Calculated properties

Crystal, Symmetry, Method, Average ħω_LO [meV]
KNd₂CuS₄, #63, r2SCAN, 31